Computed values

1. tetragonal CaNi$_2$In$_2$(100) surface [I4/mmm], 8.6 Å film: HISS (remark: doubtful: it includes the strain energy of another functional's geometry) γ$_{surf}$ 0.96 J/m^2
2. monoclinic ordered Sn$_{0.4}$Ge$_{0.6}$Te(010) surface [Cm], 8.5 Å film: vdW-DF-cx electron affinity χ 3.94 eV
3. rhombohedral SiP (silicon phosphide) [R3m], two-dimensional structure, 4 layers: DFT-LDA (remark: doubtful) ionisation energy 5.52 eV
4. tetragonal Hf$_2$ZrCo$_3$(110) surface [P4/mmm], 6.6 Å film: HSE12s calculated E$_{gap}$ 0.00 eV